Calculated properties

## tetragonal ordered Ge₀.₂₅Si₀.₇₅ in No. 115, Cr replacing Si (Cr_Si), ordered alloy, host site 2g (neighbors: 2 × Si, 2 × Ge, ⟨d⟩ = 2.38 Å)
DD-RSH-CAM results
nearest-neighbour Cr–Si distance, charge state 0: 2.47 Å
distance of the Cr atom from the lattice site, charge 0: 0.03 Å
nearest-neighbour Cr–Si distance, charge state -1: 2.45 Å
distance of the Cr atom from the lattice site, charge -1: 0.13 Å